Simulation summary

Calculations on the reaction OH* + CF3COOH → O2CCF3* + H2O (surface group's replacement) on hydroxylated MgO(111) bearing 13.1 bridging OH groups per nm² (0.91 nm² surface cell) with rev-vdW-DF2//r²SCAN+rVV10 (remark: not checked against measurements) yield an adsorption energy before reaction, E(adsorbed) − E(separated) of -0.06 eV, an energy of reaction between isolated reactants and isolated products of -0.75 eV, a reaction energy from separated reactants to adsorbed products, before desorption of -1.22 eV and a ΔE_des of the gaseous product of 0.47 eV.

With DFT-r2SCAN, we obtain for an O atom (bonded to 3 In and 1 Zn; 3.18 Å from the defect) at an O vacancy holding one H (charge +1; as H on metal; the missing O was bonded to 1 In, 1 Ga and 2 Zn; nearest metals Ga at 1.9 Å, Zn at 2.0 Å, In at 2.1 Å, Zn at 2.6 Å and Ga at 3.5 Å) in amorphous InGaZnO4 (cooled at 270 K/ps) (remark: not checked against measurements; a learned potential made the glass; without the cell's charged background, about 0.2 eV higher per unit of positive charge; with the core hole its sign may differ) an O 1s binding energy shift in the initial-state approximation, relative to the O mean in the pristine film of 0.06 eV and an initial-state ΔBE(O 1s) vs. the same atom without the defect of 0.44 eV.

With RPBE, we obtain for Si-site Ni in vanadium disilicide (P6222, #180) (remark: not checked against measurements) a formation energy above that of the most favorable Ni site, at the V-rich extreme where the formation energy of a native defect falls to zero of 0.00 eV, a formation energy above that of the most favorable Ni site, at the Si-rich extreme where the formation energy of a native defect falls to zero of 3.00 eV and a formation energy above that of the most favorable Ni site, for chemical potentials at the middle of their allowed range of 0.57 eV.

Calculations on the gas-phase reaction PH2(iBu) → PH + isobutane with transition-state theory on CCSD(T)//PBE0-D3(BJ) (remark: not checked against measurements; the products need a change of spin) yield a log10[k∞(200 °C)/s⁻¹] of -14.8, a log10[k∞(300 °C)/s⁻¹] of -9.8 and a log10[k∞(400 °C)/s⁻¹] of -6.3.

Calculations on a slab model of the orthorhombic Pca21 ZrO2 (100) surface (free-standing, 6 cation layers) (polar axis c, 1×2 cell, bare, doped with 1 La for Zr and 1 interstitial H per 51 Å² cell, dopants in the second cation layer) with r²SCAN on r²SCAN+rVV10 geometries (remark: the same calculation in r2SCAN+rVV10 missed its lab check; includes a move of the H to the surface) yield an energy change on moving La from the middle of the film to the given site (negative if favorable) of -1.001 eV per La.

With transition-state theory on rev-vdW-DF2//r²SCAN+rVV10, we obtain for the reaction C (adatom) + Si (top layer) → C (top layer) + Si (adatom) (an adatom's exchange into the top layer) on biaxially strained (+3.0%) clean Si(001)-(2×1) (2.51 nm² surface cell) (remark: not checked against measurements; a bare dimer is flat rather than buckled in some state; on this stretched face a flat dimer may be lower) a log10 of the rate constant in s⁻¹ at 400 °C of 6.5, a log10 of the rate constant in s⁻¹ at 600 °C of 8.0, a log10 of the rate constant in s⁻¹ at 800 °C of 9.0 and a log10 of the rate constant in s⁻¹ at 1000 °C of 9.7.

With DFT-r2SCAN, we obtain for Ti segregated at the Σ3 (111)[1-10] symmetric tilt grain boundary in fcc Al (A = 0.83 nm² per solute) (remark: only its sign was checked against measurements; may depend on the cell's size) a change in ideal work of separation per segregant atom, Rice-Wang thermodynamic model, segregant at its most favourable site on either fracture surface (negative if embrittling) of 0.10 eV and a work of separation with solute minus that without, per area (solute at the most stable site of either fracture surface) of 0.02 J/m².

In the lab, Ge (Fd-3m) shows a defect level above the valence band of 0.38 eV (for Ag, 300 K, acceptor) and a defect level below the conduction band of 0.29 eV (for Ag, acceptor). With DD-r²SCAN, we obtain for Ag on Ge's site in diamond-cubic Ge (Fd-3m) (net spin 1 μB at charge 0 and 2 μB at charge -1) (remark: the spin is unsure) an acceptor level (−1/0) above E_v of 0.24 eV and an acceptor level (−1/0) below E_c of 0.46 eV.

With PBE0-D3(BJ), we obtain for the gas-phase reaction ScCp2(CF3) → ScCp2 + CF3 a Sc-L bond length in the reactant (L = leaving ligand, bound through C) of 2.247 Å, a Σ(Wiberg-Mayer bond orders) to the leaving ligand of 0.55, a k_rel (relaxed force constant) of the bond undergoing dissociation of 158 N/m, an atoms-in-molecules (AIM) charge on the leaving ligand in the reactant of -0.74 e and a vertical electronic dissociation energy (unrelaxed fragments) of 413 kJ/mol.

Calculations on a Zr atom (bonded to 7 O at 2.04 to 2.36 Å; 0.3 Å into the amorphous ZrO2 from the interface) in a stack of bilayer of a-ZrO2 on top of a-SiO2 with HSE06 ΔSCF (remark: atoms' shifts narrowly missed their lab check; one small model of the interface) yield a Zr 3d core-electron binding energy shift (ΔCEBE), with the a-ZrO2 interior average set to zero of 0.77 eV.

With transition-state theory with Eckart tunneling on ωB97M-V//ωB97X-D3(BJ), we obtain for the gas-phase reaction CoCp2 + Si(OH)4 → Co(OSi(OH)3)Cp + CpH (second reactant: a molecular model of a silanol, in a model with no Si-H; surface modeled: silica) (remark: not checked against measurements; needs a change of spin, so may be far slower) a log₁₀(k_∞/cm³ molecule⁻¹ s⁻¹) at 100 °C for the quartet pathway of -21.2, a log₁₀(k_∞/cm³ molecule⁻¹ s⁻¹) at 200 °C for the quartet pathway of -19.7, a log₁₀(k_∞/cm³ molecule⁻¹ s⁻¹) at 300 °C for the quartet pathway of -18.7 and a log₁₀(k_∞/cm³ molecule⁻¹ s⁻¹) at 400 °C for the quartet pathway of -18.0.

With optB88-vdW//rev-vdW-DF2, we obtain for CpH adsorbed on Si-terminated NiSi2(111) (remark: the same calculation in rev-vdW-DF2 missed its lab check on binding energies) a harmonic ΔG_ads at 200 °C, 10 Pa of -0.07 eV, a harmonic ΔG_ads at 300 °C, 10 Pa of 0.22 eV and a harmonic ΔG_ads at 400 °C, 10 Pa of 0.50 eV.

Calculations on an O atom (bonded to 3 In; 2.66 Å from the defect) at an O vacancy (charge 0; the missing O was bonded to 2 In and 2 Zn; nearest metals Zn at 1.6 Å, In at 2.0 Å, Zn at 2.1 Å, In at 2.3 Å and Zn at 3.4 Å) in a-InZnO (In:Zn = 1:1) with DFT-r2SCAN (remark: such values missed their lab check; a learned potential made the glass; it may ionize in a larger cell) yield an electric quadrupole coupling constant C_Q of the O-17 nucleus of 6.80 MHz and an asymmetry η_Q of the quadrupole coupling tensor of 0.15.

With ωB97M-V//r²SCAN+rVV10, we obtain for the reaction SiMe3(NMe2) → SiMe3* + NMe2* (SiMe3(NMe2) = (dimethylamino)trimethylsilane) on amorphous Al2O3 with 7.2 OH per 100 Å² of surface (1.11 nm² supercell) (remark: r2SCAN+rVV10 missed its lab check on barriers; one patch of a glass that a learned potential made; the slab has a lower form) a reaction barrier from the adsorbed state of 1.40 eV and an energy of the transition state with respect to the separated reactants of 0.10 eV.

Calculations on the reaction Ti(NMe2)4 → Ti(NMe2)3* + NMe2* (dissociative adsorption) on bare Ru(0001) (1.01 nm² cell) with transition-state theory on r²SCAN+rVV10 (remark: this method missed its lab check on barriers) yield a log10 k_ads→TS (k in s⁻¹) at 100 °C of 2.9, a log10 k_ads→TS (k in s⁻¹) at 200 °C of 5.1, a log10 k_ads→TS (k in s⁻¹) at 300 °C of 6.6 and a log10 k_ads→TS (k in s⁻¹) at 400 °C of 7.6.

Calculations on an N atom (in C6H17N2OZr; bonded to 2 C and Zr) of the adsorbed product of the step O-Zr(NEtMe)3* + H2O → O-Zr(NEtMe)2(OH)* + HNEtMe (earlier: Zr(NEtMe)4 binds at O-H and loses NEtMe as HNEtMe) on hydroxylated monoclinic ZrO2(-111), with 4.5 bridging OH per nm² (coverage 0.75 per nm²) with r²SCAN on r²SCAN+rVV10 geometries (remark: the product may have lower forms) yield a ground-state q_Bader(N) of -1.32 e, a net Bader charge of the core-ionized nitrogen atom, core-hole charge included of -1.22 e and an increase in the adsorbate's Bader electron population with the core hole (an overestimate of the charge transfer) of 0.22.